First-principles data

Calculations on the etch step (*Si)GeI3 → *SiI + GeI2(g) (GeI2 leaving) on Si(111), with one H on each top Si atom (1.15 nm² cell) with r2SCAN+rVV10 yield a length of the new Si-I bond in the product of 2.48 Å.

With r2SCAN+rVV10, we obtain for the etch step (*O)3Si(OH) + HI(g) → (*O)3SiI + H2O(g) (HI replacing OH) on hydroxylated α-cristobalite SiO2(101) with 4.9 single silanols per nm² (simulation cell with a 1.63 nm² cross-section parallel to the surface) a length of the new Si-I bond in the product of 2.44 Å.